| compound | symmetry | theory | result |
|---|---|---|---|
| CoAg₂Zn₅ | I4/mmm | DFT (r2SCAN) | average QTAIM atomic volume of Co 13.3 Å³; average QTAIM atomic volume of Ag 17.3 Å³; average QTAIM atomic volume of Zn 13.1 Å³ |
| RhPt₆In | C2/m | DFT (r2SCAN) | average QTAIM atomic volume of Rh 13.6 Å³; average QTAIM atomic volume of Pt 16.4 Å³; average QTAIM atomic volume of In 12.7 Å³ |
| V₄CrGa | C2/m | DFT (r2SCAN) | average QTAIM atomic volume of V 12.6 Å³; average QTAIM atomic volume of Cr 14.2 Å³; average QTAIM atomic volume of Ga 16.5 Å³ |
| LiRh(SO4)2 | C2/m | DFT (r2SCAN) | average QTAIM atomic volume of Li 3.3 Å³; average QTAIM atomic volume of Rh 11.7 Å³; average QTAIM atomic volume of S 3.6 Å³; average QTAIM atomic volume of O 13.8 Å³ |
| ZnCrTi(PO4)3 | R3c | r2SCAN+U | average QTAIM atomic volume of Zn 10.1 Å³; average QTAIM atomic volume of Cr 7.5 Å³; average QTAIM atomic volume of Ti 6.8 Å³; average QTAIM atomic volume of P 2.8 Å³; average QTAIM atomic volume of O 15.0 Å³ |
| Gd₃O₄Cl | Cmcm | DFT (r2SCAN) | average QTAIM atomic volume of Gd 15.8 Å³; average QTAIM atomic volume of O 15.7 Å³; average QTAIM atomic volume of Cl 31.8 Å³ |
| Tl₂Ni₃F₈ | C2/m | r2SCAN+U | average QTAIM atomic volume of Tl 32.5 Å³; average QTAIM atomic volume of Ni 9.0 Å³; average QTAIM atomic volume of F 14.2 Å³ |
| AgZn₈Ga₅ | I-4 | DFT (r2SCAN) | average QTAIM atomic volume of Ag 19.8 Å³; average QTAIM atomic volume of Zn 15.5 Å³; average QTAIM atomic volume of Ga 18.6 Å³ |
| K2P2S6 | Immm | r2SCAN+rVV10 | average QTAIM atomic volume of K 21.8 Å³; average QTAIM atomic volume of P 10.1 Å³; average QTAIM atomic volume of S 31.3 Å³ |
| Gd₃Fe₅O₁₂ | Ia-3d | r2SCAN+U | average QTAIM atomic volume of Gd 13.9 Å³; average QTAIM atomic volume of Fe 8.7 Å³; average QTAIM atomic volume of O 13.1 Å³ |
| Ba2Bi | I4/mmm | r2SCAN+rVV10 | average QTAIM atomic volume of Ba 35.6 Å³; average QTAIM atomic volume of Bi 61.7 Å³ |
| SrPd₄In₂ | I4/mcm | DFT (r2SCAN) | average QTAIM atomic volume of Sr 19.7 Å³; average QTAIM atomic volume of Pd 20.5 Å³; average QTAIM atomic volume of In 20.0 Å³ |
| Bi₂InSe₄ | R-3m | r2SCAN+rVV10 | average QTAIM atomic volume of Bi 24.8 Å³; average QTAIM atomic volume of In 20.1 Å³; average QTAIM atomic volume of Se 31.0 Å³ |
| Na2Mn(NH2)4 | P21/c | DFT (r2SCAN) | average QTAIM atomic volume of Na 8.9 Å³; average QTAIM atomic volume of Mn 13.7 Å³; average QTAIM atomic volume of N 18.4 Å³; average QTAIM atomic volume of H 4.3 Å³ |
| YMg₁₄Sb | Amm2 | DFT (r2SCAN) | average QTAIM atomic volume of Y 22.0 Å³; average QTAIM atomic volume of Mg 20.0 Å³; average QTAIM atomic volume of Sb 48.7 Å³ |
| AlBO₃ | Pnma | DFT (r2SCAN) | average QTAIM atomic volume of Al 3.3 Å³; average QTAIM atomic volume of B 1.3 Å³; average QTAIM atomic volume of O 12.1 Å³ |
| AuSn₃ | I4/mmm | DFT (r2SCAN) | average QTAIM atomic volume of Au 26.3 Å³; average QTAIM atomic volume of Sn 25.6 Å³ |
| Y5Mg5Fe4Al12Si6 | P4/mmm | DFT (r2SCAN) | average QTAIM atomic volume of Y 16.4 Å³; average QTAIM atomic volume of Mg 6.9 Å³; average QTAIM atomic volume of Fe 20.9 Å³; average QTAIM atomic volume of Al 18.5 Å³; average QTAIM atomic volume of Si 23.3 Å³ |
| Ti₄CoBi₂ | I4/mcm | DFT (r2SCAN) | average QTAIM atomic volume of Ti 12.3 Å³; average QTAIM atomic volume of Co 17.4 Å³; average QTAIM atomic volume of Bi 34.1 Å³ |
| Ba₂PN₃ | Cmcm | DFT (r2SCAN) | average QTAIM atomic volume of Ba 24.9 Å³; average QTAIM atomic volume of P 4.0 Å³; average QTAIM atomic volume of N 16.6 Å³ |
| Sr₄BiAt₅ | C2/m | r2SCAN+rVV10 | average QTAIM atomic volume of Sr 21.5 Å³; average QTAIM atomic volume of Bi 59.2 Å³; average QTAIM atomic volume of At 61.7 Å³ |
| VPd₄Au | Pmmm | DFT (r2SCAN) | average QTAIM atomic volume of V 10.4 Å³; average QTAIM atomic volume of Pd 15.7 Å³; average QTAIM atomic volume of Au 17.2 Å³ |
| SrGa₂PaI₈ | P2/m | r2SCAN+rVV10 | average QTAIM atomic volume of Sr 20.7 Å³; average QTAIM atomic volume of Ga 24.5 Å³; average QTAIM atomic volume of Pa 22.6 Å³; average QTAIM atomic volume of I 52.2 Å³ |
| Fe₂Ni₉Ga | P4/mmm | DFT (r2SCAN) | average QTAIM atomic volume of Fe 10.1 Å³; average QTAIM atomic volume of Ni 11.1 Å³; average QTAIM atomic volume of Ga 11.1 Å³ |
| Rb₂ZrF₆ | Cmcm | DFT (r2SCAN) | average QTAIM atomic volume of Rb 23.6 Å³; average QTAIM atomic volume of Zr 9.4 Å³; average QTAIM atomic volume of F 14.3 Å³ |
| C₄H₄N₂O₂ | Pbca | r2SCAN+rVV10 | average QTAIM atomic volume of C 7.1 Å³; average QTAIM atomic volume of H 3.6 Å³; average QTAIM atomic volume of O 15.0 Å³; average QTAIM atomic volume of N 21.1 Å³ |
| Rb₃Na(CO₃)₂ | P-3m1 | DFT (r2SCAN) | average QTAIM atomic volume of Rb 25.6 Å³; average QTAIM atomic volume of Na 9.0 Å³; average QTAIM atomic volume of C 3.4 Å³; average QTAIM atomic volume of O 17.2 Å³ |
| Mg₃IrAg | Cmcm | DFT (r2SCAN) | average QTAIM atomic volume of Mg 6.4 Å³; average QTAIM atomic volume of Ir 38.5 Å³; average QTAIM atomic volume of Ag 27.7 Å³ |
| CsRbKSb | P-3m1 | r2SCAN+rVV10 | average QTAIM atomic volume of Cs 45.1 Å³; average QTAIM atomic volume of Rb 35.4 Å³; average QTAIM atomic volume of K 27.6 Å³; average QTAIM atomic volume of Sb 76.8 Å³ |
| TiRuZn | I4mm | DFT (r2SCAN) | average QTAIM atomic volume of Ti 9.7 Å³; average QTAIM atomic volume of Ru 19.5 Å³; average QTAIM atomic volume of Zn 13.9 Å³ |
| PtAu₂F₆ | P2₁/c | r2SCAN+rVV10 | average QTAIM atomic volume of Pt 12.2 Å³; average QTAIM atomic volume of Au 20.8 Å³; average QTAIM atomic volume of F 12.3 Å³ |
| Nb2NiIr5 | Amm2 | DFT (r2SCAN) | average QTAIM atomic volume of Nb 11.3 Å³; average QTAIM atomic volume of Ni 11.1 Å³; average QTAIM atomic volume of Ir 16.4 Å³ |